{"compound": "Ag2PbIrBr8", "space_group": "P2/m", "method": "r2SCAN+rVV10", "calculated band gap [eV]": 0.0}
{"compound": "Cu2Al2TeSe3", "space_group": "C2", "system": "nitrogen dopant on a tellurium site (NTe)", "method": "HSE", "transition level above valence band (0/-1) [eV]": 0.08, "transition level below conduction band (0/-1) [eV]": 2.01}
{"compound": "ordered ZnTe0.2Se0.8 (01-120) surface", "space_group": "R3m", "system": "top layer Zn5TeSe4, then Zn5TeSe4, from the bulk band edges", "method": "r²SCAN", "electron affinity [eV]": 4.2}
{"compound": "ScAl3C3", "space_group": "P6_3/mmc", "system": "hydrogen interstitial defect (H_i)", "method": "r2SCAN with HSE06 band edges", "transition level above valence band (+1/0) [eV]": 0.74, "transition level below conduction band (+1/0) [eV]": 0.00}
{"compound": "Sc4RhPt2Zn (01-12) surface", "space_group": "R-3m", "system": "top layer a half layer of RhZn, then 2 Sc", "method": "r²SCAN", "work function [eV]": 3.4}
{"compound": "SrTm2O4 (100) surface", "space_group": "Pnma", "system": "top layer a half layer of Sr, then O, O, Tm2O, O, O, Tm2O, O, O, 2 Sr and O", "method": "r²SCAN", "remark": "4f levels left out", "empty surface states below conduction bottom [eV]": 1.41, "tensile surface stress averaged over directions [N/m]": -0.5}
{"compound": "LiCaTmF6", "space_group": "P4_2nm", "system": "self-trapped electron polaron", "method": "r²SCAN", "trapping energy [eV]": 1.38, "hopping barrier [eV]": 0.79}
{"compound": "La3AgSnS7 (10-10) surface", "space_group": "P6_3", "system": "top layer S, then S and La, from the bulk band edges", "method": "HSE", "electron affinity [eV]": 3.4}
{"compound": "ZnSiAsP", "space_group": "Cc", "system": "P vacancy, in the growth that favours it most", "method": "r2SCAN with HSE06 band edges", "formation energy with Fermi level in mid gap [eV]": 2.52}
{"compound": "Mg4Sb2O9", "space_group": "P-3c1", "system": "Cl on O's site, site 12g at 0.03 0.35 0.91", "method": "r2SCAN with HSE06 band edges", "remark": "further charges may be stable", "unpaired electrons (charge +1)": 0.00, "unpaired electrons (charge 0)": 1}
{"compound": "Sc3N2 (10-10) surface", "space_group": "P-3m1", "system": "top layer a half layer of Sc, then ScN", "method": "r²SCAN", "tensile surface stress averaged over directions [N/m]": 0.4}
{"compound": "4H-SiC", "space_group": "P63mc", "system": "vacancy of Si next to interstitial F", "method": "r²SCAN", "remark": "v_Si–F_i can rearrange into a lower defect; v_Si can rearrange into a lower defect", "binding energy (positive if they attract) (v_Si(-1) + F_i(+1) → v_Si–F_i(0)) [eV]": 4.61, "binding energy (positive if they attract) (v_Si(0) + F_i(-1) → v_Si–F_i(-1)) [eV]": 3.25, "binding energy (positive if they attract) (v_Si(-1) + F_i(-1) → v_Si–F_i(-2)) [eV]": 2.00, "binding energy (positive if they attract) (v_Si(-2) + F_i(-1) → v_Si–F_i(-3)) [eV]": 1.46}